Calculated properties

Calculations on InGaAs2 in P1 with PBEsol+D3(BJ) (remark: doubtful: it includes the strain energy of another functional's geometry) yield an energy relative to the C2 order of 0.402 meV/atom.